{"formula": "gas-phase ion-pair formation e⁻ + BMeBr2 → BMeBr⁺ + Br⁻ + e⁻", "xc": "r²SCAN-D4//ωB97X-D3(BJ)", "remark": "not checked against measurements", "thermochemical threshold energy at 0 K [eV]": 7.69}
{"formula": "dissociative ionization channel e⁻ + As(CF3)3 → As(CF3)2⁺ + CF3 + 2e⁻ (gas phase, rearranged cation)", "xc": "B2GP-PLYP-D3(BJ)//ωB97X-D3(BJ)", "remark": "not checked against measurements", "thermochemical threshold energy at 0 K [eV]": 11.48}
{"formula": "polar dissociation of an isolated Fe(CO)2(NO)2 molecule to Fe(CO)(NO)2⁻ and CO⁺ by electron impact", "xc": "PBE0-D3(BJ)//ωB97X-D3(BJ)", "remark": "not checked against measurements", "thermochemical threshold energy at 0 K [eV]": 13.60}
{"formula": "the gas-phase dissociative electron attachment e⁻ + PH2(OSiMe3) → PH(OSiMe3) + H⁻", "xc": "B2GP-PLYP-D3(BJ)//ωB97X-D3(BJ)", "remark": "not checked against measurements", "thermochemical threshold energy at 0 K [eV]": 2.64}